First-principles data

formula, space group, case, functional, remark, result
D022 Al3Ti, I4/mmm, D022 structure, DFT (r2SCAN), not checked against measurements, squared Drude plasma energy (along a) 20.7 eV²; squared Drude plasma energy (along c) 17.1 eV²
"NH2/NH3-terminated AlN(0001), with NH2 on 3/4 and NH3 on 1/4 of the topmost Al atoms", -, "reaction N-H* + MoOF4 → N-MoF4(OH)*, 1.00 nm² surface unit cell", r²SCAN+rVV10, other bonds change too; the polar slab has an unscreened field, Bader charge of the reacting H atom at the transition state 0.56 e; Bader charge of the reacting Mo atom at the transition state 2.89 e; Bader charge of the reacting O atom at the transition state -1.00 e
"aqueous conversion of [Fe(C2H5NO2)(OH)(H2O)4]²⁺ (octahedral, sextet, ligand bound by 1 carboxyl O, protonated at amine N) to [Fe(C2H4NO2)(H2O)4]²⁺ (octahedral, sextet, ligand bound by 1 amine N and 1 carboxyl O)", -, "balanced by liquid water; ligand, in any protonation state: glycinate", PBE0-D3(BJ)/SMD//B3LYP-D4 with no outer waters, not checked against measurements, standard Gibbs energy change at 25 °C 11.3 kJ/mol
reaction Ti(N(CH3)2)3Cp(g) + Si2Cl6(g) + 4 H2(g) → TiSi2(s) + 3 CH3NCH2(g) + 5/2 C2H4(g) + 6 HCl(g), -, -, optB88-vdW//rev-vdW-DF2, "this method missed its lab check, putting depositions too far uphill", electronic reaction energy 9.11 eV; reaction free energy with each gas at 1 bar (200 °C) 4.54 eV; reaction free energy with each gas at 1 bar (300 °C) 3.64 eV; reaction free energy with each gas at 1 bar (400 °C) 2.75 eV
gas-phase dissociative electron attachment e⁻ + Ga(CH2Ph)Cl2 → GaCl2⁻ + CH2Ph, -, -, PBE0-D3(BJ)//ωB97X-D3(BJ), not checked against measurements, thermochemical threshold energy at 0 K -0.42 eV
clean (111) surface of rhodium, -, "C atom (in C2H5; bonded to 3 H and C) of the adsorbed product of the step ZnEt2 → ZnEt* + Et*, 1.01 nm⁻² coverage", RPBE ΔSCF on r²SCAN+rVV10 geometries, not checked against measurements; the product may have lower forms, "core-level C 1s binding-energy shift (relative to C bonded to 3 H and C in gaseous ZnEt2, after adding the adsorbate-free surface's work function) -1.58 eV"
"amorphous Si3N4 film surface with NH2 and NH site densities of 4.3 and 4.3 nm⁻², respectively", -, "reaction N-H* + AlHMe2 → N-AlMe2* + H2 (AlHMe2 = hydridodimethylaluminium), 1.16 nm² surface unit cell", optB88-vdW//r²SCAN+rVV10, not checked against measurements; its edge-sharing tetrahedra may be unusually reactive; one patch of a glass that a learned potential made; the gaseous product is hardly bound there; the slab has a lower form, reaction energy (from the separated reactants to the adsorbed products) -1.27 eV
ScF3(100) at its fivefold site, -, "reaction Sc* + 3 F* + Ga(NMe2)3(g) → Sc vacancy + ScF2(NMe2)(g) + GaF(NMe2)2(g) at a top Sc atom (originally bonded to 5 F), 1.62 nm² cell", RPBE//r²SCAN+rVV10, r2SCAN+rVV10 missed its lab check on which materials etch; the vacancy's form may be peculiar to r2SCAN+rVV10, overall reaction energy per atom removed 4.95 eV